Simulation summary

Calculations on Ge₃Te₄ in R3̄m with r2SCAN+D4 yield a formation energy per atom of -0.02 eV/atom.

Calculations on Nb₇W in I4/mmm with r²SCAN yield a formation energy per atom of -0.01 eV/atom.

Calculations on Ca2Ni4Ge3P in P4mm with r²SCAN yield a formation energy per atom of -0.65 eV/atom.

Calculations on Hf₂TiO₆ in Pbcn with r2SCAN+rVV10 yield a formation energy per atom of -3.68 eV/atom.